crystal & space group & system & functional & remark & result \\
\hline
Zr6C5N & P-3m1 & neutral Zr vacancy (site 3 of 3), 36-atom cell & DFT (PBEsol) & - & density of states within about 0.4 eV of the Fermi energy 0.323 states/eV per atom \\
ZnSnAs2 & P3m1 & (11-20) surface, 8.4 Å film & HSEsol & - & electron affinity (EA) 4.39 eV \\
Ge₃SnSi₂N₈ & C2 & - & DFT (PBEsol) & - & CBM effective mass 0.27 m0 \\
PtNiSn2 & Pnnm & (010) surface, 10.6 Å film & DFT (PBE) & - & WF 4.31 eV \\
GeTiO₄ & F4̄3m & neutral Ti vacancy, 24-atom supercell & DFT (PBEsol) & - & average nearest-neighbor outward relaxation at the defect site -0.096 Å; largest atomic shift in the host crystal 0.096 Å \\
Cd2Zn2S3Se & P3m1 & Hg substituting for Zn (site 1 of 2), 1 in 8 & DFT (r2SCAN) & doubtful: it includes the strain energy of another functional's geometry & substitutional energy 1.41 eV \\
In₂Ga₃P₅(100) surface & Imm2 & 6.0 Å thin film & DFT (PBE) & - & E_surf 0.69 J/m2 \\
WMoS₂Te₂ & P3m1 & Sc atom occupying a W lattice site, 1 of 4 replaced & MACE-MPA-0 (machine-learned potential) & doubtful: it includes the strain energy of another functional's geometry & substitutional energy -1.66 eV \\
wurtzite ZnO & P63mc & (10-10) surface, 14.2 Å film & Tersoff (force field) & - & E_surf 0.59 J/m2 \\
Mg & R-3m & (0001) surface, 13.0 Å film & DFT (PBEsol) & doubtful & density of states within about 0.2 eV of the Fermi energy 0.429 states/eV per atom \\
silver bismuth sulphide & R3̄m & neutral Ag self-interstitial, 28-atom cell, μi = μi(pure element) & DFT (LDA) & - & formation energy E_f 1.89 eV \\
InGaSe₂ & P3m1 & 2D sheet, 3-layer-thick film & PBE+D3(BJ) & doubtful & electron affinity (EA) 4.48 eV \\